compound & space group & case & functional & distance from the Ag atom to its nearest neighbour, P (charge +1) [Å] & displacement of the Ag atom from the lattice site (charge +1) [Å] & distance from the Ag atom to its nearest neighbour, P (charge 0) [Å] & displacement of the Ag atom from the lattice site (charge 0) [Å] & distance from the Ag atom to its nearest neighbour, P (charge -1) [Å] & displacement of the Ag atom from the lattice site (charge -1) [Å] \\
\hline
InAl3P4 & P-43m & Ag on In's site, an ordered alloy & HSE06 & 2.51 & 0.01 & 2.45 & 0.08 & 2.47 & 0.02 \\